Calculated properties

| formula | system | method | remark | result |
|---|---|---|---|---|
| a-InZnO (In:Zn = 1:5) | Zn atom (bonded to 3 O; 3.72 Å from the defect) at an O vacancy (charge 0; the missing O was bonded to 4 Zn; nearest metals Zn at 1.6 Å, Zn at 1.7 Å, Zn at 1.8 Å, Zn at 2.0 Å and Zn at 3.4 Å) | HSE06 on r²SCAN geometries | such values missed their lab check; a learned potential made the glass | ⁶⁷Zn C_Q 52.0 MHz |
| a-InZnO (In:Zn = 1:3) | Zn atom (bonded to 4 O at 1.89 to 2.08 Å) (the lower in coupling of 2 such), quenched structure 6, no defects | HSE06 on r²SCAN geometries | such values missed their lab check; a learned potential made the glass | ⁶⁷Zn C_Q -25.4 MHz |
| a-GaZnO (Ga:Zn = 1:5) | Zn atom (bonded to 4 O; 3.52 Å from the defect) at an O vacancy (charge +2; the missing O was bonded to 1 Ga and 3 Zn; nearest metals Zn at 1.8 Å, Zn at 2.1 Å, Zn at 2.3 Å, Ga at 2.5 Å and Zn at 3.2 Å) | HSE06 on r²SCAN geometries | such values missed their lab check; a learned potential made the glass | ⁶⁷Zn C_Q 22.5 MHz |
| amorphous oxide with a metal composition of In:Ga:Zn = 2:1:3 | Zn atom (bonded to 4 O; 2.79 Å from the defect) at an O vacancy holding one H (charge -1; as H on metal; the missing O was bonded to 3 In and 1 Zn; nearest metals In at 2.0 Å, Zn at 2.4 Å, In at 2.4 Å, In at 2.5 Å and Zn at 2.9 Å) | LAK on r²SCAN geometries | such values missed their lab check; a learned potential made the glass; metals trap two of the electrons, and in HSE06 such forms are almost never as stable as charge +1; includes a lasting rearrangement of the glass | ⁶⁷Zn C_Q 24.4 MHz |
| amorphous oxide with a metal composition of In:Ga:Zn = 1:3:6 | Zn atom (bonded to 4 O; 2.55 Å from the defect) at interstitial H (charge +1; as a hydroxyl; nearest metals Ga at 2.5 Å, Zn at 2.6 Å, In at 3.0 Å, Zn at 3.0 Å and Zn at 3.1 Å) | r²SCAN | such values missed their lab check; a learned potential made the glass; the sign means little, as η is near 1 | ⁶⁷Zn C_Q -19.0 MHz; η_Q 0.90 |
| a-GaZnO (Ga:Zn = 1:2) | Zn atom (bonded to 4 O; 2.62 Å from the defect) at an O vacancy holding two H (charge +2; as one H on metal and a hydroxyl; the missing O was bonded to 2 Ga and 1 Zn; nearest metals Ga at 1.9 Å, Ga at 1.9 Å, Ga at 2.9 Å, Zn at 3.0 Å and Zn at 3.3 Å) | HSE06 on r²SCAN geometries | such values missed their lab check; a learned potential made the glass; the sign means little, as η is near 1 | ⁶⁷Zn C_Q -29.3 MHz |
| amorphous oxide with a metal composition of In:Ga:Zn = 1:1:4 | Zn atom (bonded to 4 O; 2.45 Å from the defect) at an O vacancy with one H 2.1 Å away (charge -1; as H on metal; the missing O was bonded to 1 Ga and 2 Zn; the metals nearest to the vacant site are Ga at 1.5 Å, Zn at 1.6 Å, Zn at 1.9 Å, Ga at 3.3 Å and Zn at 3.4 Å) | r²SCAN | such values missed their lab check; a learned potential made the glass; it may ionize in a larger cell; metals trap two of the electrons, and in HSE06 such forms are almost never as stable as charge +1 | ⁶⁷Zn C_Q -23.2 MHz; η_Q 0.88 |
| a-InZnO (In:Zn = 1:2) | Zn atom (neighbours O at 1.86, 1.88 and 1.93 Å; nearest metal Zn at 2.86 Å; 2.34 Å from the defect) at an O vacancy (charge +2; the missing O was bonded to 2 In and 2 Zn; nearest metals Zn at 2.1 Å, Zn at 2.3 Å, In at 2.4 Å, In at 2.4 Å and Zn at 2.8 Å) | r²SCAN | such values missed their lab check; a learned potential made the glass; includes a lasting rearrangement of the glass | ⁶⁷Zn C_Q 51.7 MHz; η_Q 0.41 |
| amorphous In-Ga-Zn oxide (In:Ga:Zn = 5:1:6) | Zn atom (bonded to 4 O; 3.21 Å from the defect) at interstitial H (charge -1; as a hydroxyl; nearest metals Zn at 2.6 Å, In at 2.7 Å, Ga at 2.8 Å, Zn at 2.8 Å and In at 2.8 Å) | HSE06 on r²SCAN geometries | such values missed their lab check; a learned potential made the glass; it may ionize in a larger cell; metals trap two of the electrons, and in HSE06 such forms are almost never as stable as charge +1 | ⁶⁷Zn C_Q 25.0 MHz |
| a-GaZnO (Ga:Zn = 1:1) | Zn atom (bonded to 4 O; 3.84 Å from the defect) at an O vacancy (charge 0; the missing O was bonded to 3 Ga; nearest metals Ga at 1.5 Å, Ga at 1.9 Å, Ga at 2.1 Å, Zn at 3.2 Å and Zn at 3.6 Å) | LAK on r²SCAN geometries | such values missed their lab check; a learned potential made the glass; includes a lasting rearrangement of the glass; the sign means little, as η is near 1 | ⁶⁷Zn C_Q -29.0 MHz |
| amorphous oxide with a metal composition of In:Ga:Zn = 3:2:1 | Zn atom (bonded to 5 O; 3.12 Å from the defect) at interstitial H (charge -1; as H on metal; nearest metals Zn at 1.7 Å, Zn at 1.8 Å, Ga at 3.1 Å, Zn at 3.1 Å and Ga at 3.2 Å) | r²SCAN | such values missed their lab check; a learned potential made the glass; usually not the lowest form at this charge | ⁶⁷Zn C_Q -7.4 MHz; η_Q 0.87 |
| amorphous oxide with a metal composition of In:Ga:Zn = 1:4:1 | Zn atom (bonded to 4 O; 3.75 Å from the defect) at an O vacancy (charge 0; the missing O was bonded to 1 In, 1 Ga and 1 Zn; nearest metals Ga at 1.5 Å, In at 1.8 Å, Zn at 2.5 Å, Ga at 3.3 Å and Ga at 3.5 Å) | LAK on r²SCAN geometries | such values missed their lab check; a learned potential made the glass | ⁶⁷Zn C_Q -17.7 MHz |
| amorphous In-Ga-Zn oxide (In:Ga:Zn = 3:1:2) | Zn atom (bonded to 4 O; 2.84 Å from the defect) at interstitial H (charge +1; as a hydroxyl; nearest metals Zn at 2.3 Å, Zn at 2.5 Å, Zn at 2.8 Å, Ga at 3.1 Å and Zn at 3.1 Å) | r²SCAN | such values missed their lab check; a learned potential made the glass | ⁶⁷Zn C_Q 12.8 MHz; η_Q 0.79 |
| amorphous oxide with a metal composition of In:Ga:Zn = 2:3:1 | Zn atom (bonded to 4 O; 3.83 Å from the defect) at an O vacancy holding one H (charge +1; as H on metal; the missing O was bonded to 1 In and 2 Ga; nearest metals Ga at 1.8 Å, In at 1.9 Å, Ga at 2.8 Å, Ga at 3.3 Å and Ga at 3.4 Å) | r²SCAN | such values missed their lab check; a learned potential made the glass | ⁶⁷Zn C_Q 21.4 MHz; η_Q 0.51 |
| amorphous Ga-Zn oxide (Ga:Zn = 2:1) | Zn atom (bonded to 4 O; 3.31 Å from the defect) at interstitial H (charge -1; as a hydroxyl; nearest metals Ga at 2.4 Å, Zn at 2.6 Å, Zn at 2.7 Å, Zn at 3.1 Å and Ga at 3.2 Å) | LAK on r²SCAN geometries | such values missed their lab check; a learned potential made the glass; metals trap two of the electrons | ⁶⁷Zn C_Q -30.1 MHz |
| a-InZnO (In:Zn = 2:1) | Zn atom (neighbours O at 2.00, 2.03, 2.10 and 2.13 Å; H at 1.91 Å; nearest metal In at 2.97 Å; 1.91 Å from the defect) at interstitial H (charge -1; as H on metal; nearest metals Zn at 1.9 Å, In at 2.0 Å, Zn at 2.1 Å, Zn at 2.8 Å and In at 3.3 Å) | HSE06 on r²SCAN geometries | such values missed their lab check; a learned potential made the glass; usually not the lowest form at this charge; the sign means little, as η is near 1 | ⁶⁷Zn C_Q 19.2 MHz; η_Q 0.97 |